Calculated properties

| Formula | Space group | Theory | Theoretical electronic band gap [eV] |
|---|---|---|---|
| tetragonal ZrVGe | P4/nmm | HSE06 | 0.00 |